Computed values

| Formula | Symmetry | Case | Functional | Remark | Result |
|---|---|---|---|---|---|
| ZrAl | Cmcm | Zr vacancy | RPBE | the same calculation in r2SCAN missed its lab check on diffusion in compounds; its lowest form is Al vacancy plus Al on Zr's site | E_f,eff (300 °C, stoichiometric composition) 2.64 eV |
| amorphous SiO₂ with a methylated surface, used as a model of SiOCH, having 2.8 Si-CH₃ and 1.4 OH per square nanometer | - | reaction O-H* + SiH3(nBu) → O-SiH2(nBu)* + H2 (SiH3(nBu) = butylsilane), 1.45 nm² cell, gas at 10 Pa | transition-state theory on HSE06-D3(BJ)//r²SCAN+rVV10 | r2SCAN+rVV10 missed its lab check on sticking probabilities; one patch of a glass that a learned potential made; the slab may have a lower form | kB T² d ln k/dT for the reaction from the adsorbed state at 250 °C 1.54 eV; log10[k(250 °C)/s⁻¹] for the adsorbed precursor state reacting -3.2; base-10 logarithm of the reverse rate coefficient in s⁻¹ at 250 °C -12.0; lg of the reactive collision probability at the surface at 250 °C -14.6 |